DFT results

Task: estimate the r2SCAN with hybrid band edges result for amorphous Nb0.8Si0.2O2.4 on 4H-SiC (remark: a learned potential made the glass).
Answer: hole barrier 2.62 eV

Task: estimate the r2SCAN+rVV10 result for hexagonal Nb$_4$AlC$_3$(0001) grown on tetragonal AgGaSe$_2$(103), coincidence cell 2.
Answer: shortest distance across 2.60 Å and interface dipole -0.545 eV

Q: What does r2SCAN+rVV10 give for orthorhombic ZrGeTe$_4$(010) grown on rhombohedral Bi$_2$Se$_3$(0001)?
A: The work of separation is 0.189 J/m², the shortest distance across is 3.35 Å and the interface dipole is -0.0904 eV.

Task: estimate the r2SCAN+rVV10 with HSE06 band edges result for a bcc Mo(110) contact to zinc-blende AlSb(110) (remark: this method failed a lab check: a barrier's change between two metals on one substrate).
Answer: electron barrier 0.688 eV and hole barrier 0.866 eV